Q: What does hybrid DFT (HSE06) give for the C vacancy (V_C) near the SiO2/4H-SiC(11-20) interface (in 4H-SiC, 6.9 Å from interface 1, site coordinated by 4 Si) (remark: one site in one model; this method missed its lab check)?
A: The isotropic Si-29 hyperfine coupling constant of the atom with the largest spin density, charge state -1 is -320.9 MHz.